Compound	Space group	Theory	Remark	Highest zone-center phonon frequency [cm-1]
Heusler ZrNi2In	Fm-3m	GGA-PBEsol	without LO-TO splitting	202